| Formula | System | Functional | Remark | Fermi-referenced Mo 3d5/2 XPS binding energy calibrated to a single measured peak [eV] | Mo 3d5/2 BE shift from the substrate signal [eV] |
|---|---|---|---|---|---|
| uncovered (110) face of molybdenum | surface Mo atom (bonded to 10 Mo, and to Cl of the adsorbate; level with the adsorbate-free surface's top heavy atom; one of 4 alike) beside reacted AlCl3 (split into AlCl (on Mo) and 2 × Cl (on Mo)), θ = 0.89 nm⁻² | RPBE ΔSCF on r²SCAN+rVV10 geometries | its lab check passed, but had no case like this; other products may be lower | 227.73 | -0.17 |